- CdSbS2Cl (space group Pnma): r²SCAN+rVV10 density ρ 4.76 g/cm3, formation energy with respect to competing phases -22 meV atom⁻¹, energy of cohesion 3.09 eV per atom
- orthorhombic Sr(OH)2·H2O (space group Pmc2_1): r²SCAN+rVV10 density ρ 3.16 g/cm3, formation energy with respect to competing phases -19 meV atom⁻¹, energy of cohesion 4.16 eV per atom
- orthorhombic ReCo (space group Pmma): r²SCAN density ρ 16.43 g/cm3, formation energy with respect to competing phases 36 meV atom⁻¹, energy of cohesion 6.10 eV per atom, N(E_F) 0.61 per eV per atom
- double perovskite strontium copper tungstate: r²SCAN density ρ 6.94 g/cm3, energy of cohesion 5.76 eV per atom